Computed values

formula  space group  case  functional  result
orthorhombic CaYAgTe3  Pnma, No. 62  -  r2SCAN+rVV10  vibrational free energy (50 K) 19 meV/atom; vibrational free energy (100 K) 12 meV/atom; vibrational free energy (200 K) -16 meV/atom; vibrational free energy (298 K) -56 meV/atom; vibrational free energy (600 K) -222 meV/atom; vibrational free energy (1000 K) -503 meV/atom
tetragonal Hf2TiO6  P42/mnm, No. 136  at 600 K  r2SCAN meta-GGA  cubic forces at classical thermal displacements percent of harmonic 20; four phonon percent of heat carrying phonons scattering 22; tunnelling percent of conductivity 24